Computed values

* Si vacancy near the interface of HfO2/SiO2 on Si0.75Ge0.25(001) strained to Si, 1.7 Å into the Si0.75Ge0.25 from interface 1, the upper (001) face of Si0.75Ge0.25 against SiO2, at a site bonded to 1 Ge + 3 Si: TASK (remark: one site in one model; one charge is only metastable; a nearby site is lower; a lower state of another sort isn't counted; includes a wider rearrangement of the stack; not converged with the cell's size; an unsure charge correction; the same calculation in HSE06 missed its lab check) E_t − E_v (0/-4), Si0.75Ge0.25 -0.11 eV, E_t − E_v (-2/-4), Si0.75Ge0.25 -0.72 eV
* interstitial H near the interface of SiO2 on Si0.75Ge0.25(110) strained to Si, 5.2 Å into the amorphous SiO2 from interface 2, bonded to 1 O at charge +1, bonded to 1 Si at charge -1: HSE06 (remark: one site in one model; a metastable level; this method missed its lab check) E_t − E_v (0/-1), Si0.75Ge0.25 0.38 eV, E_c − E(0/-1), Si0.75Ge0.25 0.52 eV, thermodynamic charge-state transition energy (0/-1) measured from the valence band top of amorphous SiO2 4.24 eV, thermodynamic transition level (0/-1), energy below the conduction band minimum of amorphous SiO2 3.23 eV
* a Ge vacancy near the interface of pseudomorphic Si0.75Ge0.25 on Si(001), 4.9 Å into the Si0.75Ge0.25 from interface 1, at a site bonded to 1 Ge + 3 Si: TASK (remark: one site in one model; the same calculation in HSE06 missed its lab check) E_t − E_v (0/-1), Si0.75Ge0.25 0.38 eV, E_t − E_v (-1/-2), Si0.75Ge0.25 0.55 eV